Within r²SCAN+rVV10, calcite-structured magnesium carbonate (10−14) with a lanthanum(111) overlayer is found to have an interface spacing of 2.53 Å.
Within r²SCAN+rVV10, a film of Fm-3m rhodium(111) on P6/mmm titanium diboride (0001) is found to have a work of interfacial separation of 6.27 J/m², a shortest interatomic distance across the interface of 2.36 Å and a CPD of 0.40 eV.